DFT results

Task: estimate the r²SCAN+rVV10 result for Pm-3n Nb3Ge(100) on P-421m BaSe3(001) (remark: this method failed a lab check: work of separation).
Answer: work of separation 3.18 J/m²

Task: estimate the r²SCAN+rVV10 result for P42/nmc ZrO2(001) on R-3m NaHF2(01-12).
Answer: work of separation 0.669 J/m², shortest distance across 2.22 Å and interface dipole 2.48 eV

Q: What does r²SCAN+rVV10 give for B2 SmRh(110) on top of cubic gallium arsenide (110) (remark: this method failed a lab check: work of separation)?
A: The work of separation is 1.88 J/m².

Task: estimate the r²SCAN+rVV10 result for AlB2-type ThNi2(10-11) on top of rhombohedral Sr3P2O8(01-12), lattice match 2 (remark: this method failed a lab check: work of separation).
Answer: work of separation 1.12 J/m²

Q: What does r²SCAN+rVV10 give for P63/mmc Nd(0001) on R3m InGaZnO4(11-20) (remark: this method failed a lab check: work of separation)?
A: The work of separation is 3.15 J/m².

Task: estimate the r²SCAN+rVV10 result for cubic magnesium sulfide (100) on top of hexagonal molybdenum ditelluride (0001).
Answer: work of separation 0.302 J/m², shortest distance across 3.54 Å and interface dipole 0.0465 eV

Task: estimate the r²SCAN+rVV10 result for Immm LiC(112) on Fm-3m LiCl(100), fit 2.
Answer: work of separation 0.289 J/m², shortest distance across 2.23 Å and interface dipole 0.220 eV

Q: What does r²SCAN+rVV10 give for hexagonal InGaO3(0001) on top of orthorhombic silicon disulfide (100)?
A: The work of separation is 0.133 J/m², the shortest distance across is 3.04 Å and the interface dipole is 0.166 eV.